| Crystal | Symmetry | Functional | Result |
|---|---|---|---|
| Sr2Pd2Bi3 | Cmcm | r2SCAN+rVV10 | unscreened free-carrier plasma energy ħω_p 2.72 eV; minimum Drude plasma frequency over polarization directions 1.98 eV; lowest plasmon energy 12.22 eV; quasi-static Q_LSPR (−ε1/ε2) at 633 nm 0.29; solar energy absorption of an opaque layer 46 %; luminous transmittance of a 10 nm thick film 38 % |
| In2Sn5 | Immm | r2SCAN | unscreened free-carrier plasma energy ħω_p 7.83 eV; minimum Drude plasma frequency over polarization directions 6.60 eV; lowest plasmon energy 12.69 eV; quasi-static Q_LSPR (−ε1/ε2) at 633 nm 1.5; solar energy absorption of an opaque layer 14 %; luminous transmittance of a 10 nm thick film 12 % |
| Cu9Au2Zn | P4/mmm, no. 123 | r2SCAN | unscreened free-carrier plasma energy ħω_p 8.08 eV; minimum Drude plasma frequency over polarization directions 8.03 eV; quasi-static Q_LSPR (−ε1/ε2) at 633 nm 1.8; solar energy absorption of an opaque layer 19 %; luminous transmittance of a 10 nm thick film 43 %; spectral width of the hyperbolic regime 0.00 eV |
| Sr3Pd8Ag | R3m, no. 160 | r2SCAN | unscreened free-carrier plasma energy ħω_p 3.14 eV; minimum Drude plasma frequency over polarization directions 2.79 eV; lowest plasmon energy 8.80 eV; quasi-static Q_LSPR (−ε1/ε2) at 633 nm 0.28; solar energy absorption of an opaque layer 43 %; luminous transmittance of a 10 nm thick film 30 % |
| BaPd2Bi2 | I4/mmm, no. 139 | r2SCAN+rVV10 | unscreened free-carrier plasma energy ħω_p 4.40 eV; minimum Drude plasma frequency over polarization directions 4.34 eV; lowest plasmon energy 11.24 eV; quasi-static Q_LSPR (−ε1/ε2) at 633 nm 0.14; solar energy absorption of an opaque layer 49 %; luminous transmittance of a 10 nm thick film 36 % |
| MnCo3 | Immm, no. 71 | r2SCAN | unscreened free-carrier plasma energy ħω_p 6.18 eV; minimum Drude plasma frequency over polarization directions 5.70 eV; lowest plasmon energy 8.83 eV; solar energy absorption of an opaque layer 37 %; luminous transmittance of a 10 nm thick film 20 %; spectral width of the hyperbolic regime 0.00 eV |
| La2Ni5Ga3 | Ibam, no. 72 | r2SCAN | unscreened free-carrier plasma energy ħω_p 3.00 eV; minimum Drude plasma frequency over polarization directions 2.66 eV; lowest plasmon energy 13.32 eV; quasi-static Q_LSPR (−ε1/ε2) at 633 nm 0.41; solar energy absorption of an opaque layer 37 %; luminous transmittance of a 10 nm thick film 27 % |
| Sr2NiPt3Ge4 | P-4m2, no. 115 | r2SCAN | unscreened free-carrier plasma energy ħω_p 4.60 eV; minimum Drude plasma frequency over polarization directions 2.84 eV; lowest plasmon energy 13.45 eV; quasi-static Q_LSPR (−ε1/ε2) at 633 nm 0.74; solar energy absorption of an opaque layer 36 %; luminous transmittance of a 10 nm thick film 38 % |